First-principles data

Formula; Case; Method; Remark; Result
amorphous Si3N4 with 4.3 NH2 and 4.3 NH per nm²; "reaction [C2H2N3]* + Hf(NMe2)4 → NMe2* + [C2H2N3]Hf(NMe2)3 (Hf(NMe2)4 = tetrakis(dimethylamido)hafnium) at a full inhibitor layer of 1,2,4-triazole (bound by triazole + NH2* → C2H2N3* + NH3; 3.4 per nm²), less one molecule per cell,, 1.16 nm² cell"; r²SCAN+rVV10; "one patch of a glass that a learned potential made; the slab has a lower form"; "transition-state Hf-N distance of the reacting pairs, shorter of the two 2.41 angstrom; longer reacting Hf-N distance at the transition state 2.55 angstrom; transition-state N-Si distance of the reacting pairs, shorter of the two 1.92 angstrom; longer reacting N-Si distance at the transition state 2.35 angstrom"
clean W(110) surface; "reaction [C5H14NSi]* + HfCp(OMe)3 → OMe* + [C5H14NSi]Hf(C5H5)(OMe)2* (HfCp(OMe)3 = (cyclopentadienyl)trimethoxohafnium) at a full inhibitor layer of (dimethylamino)trimethylsilane (bound by SiMe3(NMe2) → SiC5H14N* + ½ H2; 2.0 per nm²), cell footprint 1.48 nm²"; r²SCAN+rVV10; -; "d(Hf–N) of the reacting pair at the TS 2.42 angstrom; d(Hf–O) of the reacting pair at the TS 2.61 angstrom; d(O–W) of the reacting pair at the TS 2.24 angstrom"